First-principles data

Calculations on HgS2W (#164) (temperature: 300, doping: 20) with r2SCAN meta-GGA yield a Fermi surface complexity factor at 300 K for an electron concentration of 10²⁰ cm⁻³ of 14.6, an n-type power factor anisotropy at 300 K (best-axis peak over worst-axis value at the same doping) of 4.9, a p-type Fermi surface complexity factor N_v*K* at 10²⁰ cm⁻³ and 300 K of 7.2, a p-type PF_best/PF_worst at 300 K and the optimal doping for the best axis of 1000 and a two-signed Seebeck coefficient at 300 K of 102 μV K⁻¹.